Simulation summary

an SnS-type monolayer of SiTe, in a form with no polar shift, on the polar form's lattice / LDA (remark: not checked against measurements; the gap closes away from the polar form, so it's sensitive to the k-mesh; the gap closes, so it's sensitive to the k-mesh) / total-energy difference E − E(polar) 31.51 meV per 4-atom cell